Simulation summary

DFT-r2SCAN run on rhombohedral Sb (R-3m), +3.38% shear strain between [1-100] and [0001] finished: electronic DOS in a window of about ±0.2 eV centered on the Fermi energy = 0.056 states/eV per atom, E_strain = 3.186 meV/atom, shear stress = 0.916 GPa
AM05 run on IrNi (Pmmn), on the lattice of IrRh finished: electronic DOS in a window of about ±0.2 eV centered on the Fermi energy = 1.510 states/eV per atom, mean magnitude of the group velocity on the Fermi surface = 2.422 10⁵ m/s
DFT-r2SCAN run on Ti₂InSi (P4/mmm) finished: electronic DOS in a window of about ±0.2 eV centered on the Fermi energy = 0.492 states/eV per atom, direction-averaged Drude plasma frequency = 3.698 eV, bare in-plane plasma frequency ω_p,ab = 4.085 eV, c-axis Drude plasma frequency = 2.768 eV, orientationally averaged ρλ figure of merit = 16.41 10⁻¹⁶ Ω m², resistivity–mean free path product in the basal plane = 13.55 10⁻¹⁶ Ω m²
DFT-r2SCAN run on PtAlSi (F-43m), on the lattice of PtGaSi finished: electronic DOS in a window of about ±0.2 eV centered on the Fermi energy = 0.314 states/eV per atom, mean magnitude of the group velocity on the Fermi surface = 9.711 10⁵ m/s, direction-averaged Drude plasma frequency = 7.165 eV, orientationally averaged ρλ figure of merit = 10.35 10⁻¹⁶ Ω m²
GW (G0W0@PBEsol) run on Rh₃Co (Pm-3m) finished: electronic DOS in a window of about ±0.2 eV centered on the Fermi energy = 1.377 states/eV per atom, degree of spin polarisation around E_F = -13.35 %
DFT-PBEsol run on Hf₂V₃Co (R-3m) finished: electronic DOS in a window of about ±0.2 eV centered on the Fermi energy = 0.820 states/eV per atom, Voigt–Reuss–Hill shear modulus = 63.03 GPa, VRH-averaged elastic modulus E = 169.1 GPa, c11 = 249.0 GPa, c12 = 123.3 GPa, c13 = 150.7 GPa
v2-sregTM run on Y2Ni2Cu (Immm) finished: electronic DOS in a window of about ±0.2 eV centered on the Fermi energy = 0.596 states/eV per atom
OFR2 run on fluorite-type PtSn₂, +1.2% biaxial strain in the (110) plane finished: electronic DOS in a window of about ±0.2 eV centered on the Fermi energy = 0.343 states/eV per atom, mean magnitude of the group velocity on the Fermi surface = 8.697 10⁵ m/s, E_strain = 2.701 meV/atom, mean in-plane stress σ_∥ (positive = tensile) = 1.639 GPa